Calculated properties

| Crystal | System | Theory | Remark | Net s spin on the atom (in its PAW sphere) [electrons] | Net p spin on the atom (in its PAW sphere) [electrons] | Net d spin on the atom (in its PAW sphere) [electrons] |
|---|---|---|---|---|---|---|
| underdense amorphous InGaZnO4 of density 5.24 g/cm³ | Zn atom (neighbours O at 1.93, 1.94 and 1.98 Å; H at 1.71 Å; nearest metal Zn at 2.87 Å; 1.71 Å from the defect) at an O vacancy holding one H (charge 0; as H on metal; the missing O was bonded to 2 Ga and 1 Zn; nearest metals Zn at 1.6 Å, Ga at 1.9 Å, Ga at 2.7 Å, Zn at 2.8 Å and Zn at 3.6 Å) | HSE06 on r2SCAN geometries | a learned potential made the glass; this form is never the stable one in HSE06 | 0.006 | 0.008 | 0.003 |